Simulation summary

## WSi₂C₃ (Imm2), under uniaxial strain of -0.75% in the [001] direction
HSE06 results
theoretical band gap: 0.00 eV

## Ti-Hf-Al compound Ti₆HfAl (P6̄m2), -0.5% (0001) biaxial strain
HSE06 results
theoretical band gap: 0.00 eV

## Sn6SiO8 (F-43m), at 2.5 GPa
PBEsol results
theoretical band gap: 1.01 eV

## PbCdSSe (P6₃mc)
r2SCAN results
theoretical band gap: 1.55 eV